rhombohedral Au₃CuZrLi (R3m, rhombohedral) by MS0 => density of states within about 0.4 eV of the Fermi energy 0.515 states/eV per atom
rhombohedral Sn₄AuPd₂ (R3̄m, rhombohedral) by r²SCAN+rVV10 => density of states within about 0.4 eV of the Fermi energy 0.337 states/eV per atom
trigonal LaCa₂Se₃ (P3̄m1, trigonal), P substitutional on Se (P_Se) (next to 3 Ca and 3 La), 1-in-12 replacement by AM05 => density of states within about 0.4 eV of the Fermi energy 0.264 states/eV per atom
L12 Pd₃Fe by DFT-r2SCAN => density of states within about 0.4 eV of the Fermi energy 0.716 states/eV per atom, electron spin polarization in an energy window around EF -46.00 %, maximum site-projected spin moment 3.577 μ_B [experimental value: ordered moment 3 μB (for Fe, atomically ordered, neutron diffraction)]
monoclinic Hf₄NO (P2₁/c, monoclinic) by DFT-r2SCAN => density of states within about 0.4 eV of the Fermi energy 0.410 states/eV per atom
monoclinic Ni₄Hf₈AsP₃ (Cm, monoclinic) by DFT-r2SCAN => density of states within about 0.4 eV of the Fermi energy 0.572 states/eV per atom, ΔE_mix vs. P21/m Hf₂NiP and P21/m Hf₂NiAs 2.425 meV per atom
monoclinic InAlW₂O₈ (C2/c, monoclinic) by DFT-r2SCAN => density of states within about 0.4 eV of the Fermi energy 0.401 states/eV per atom, ΔE_mix vs. I41/a WAlO₄ and I41/a WInO₄ 22.37 meV per atom
Pd9Te17N (R3m) by rev-vdW-DF2 => density of states within about 0.4 eV of the Fermi energy 0.505 states/eV per atom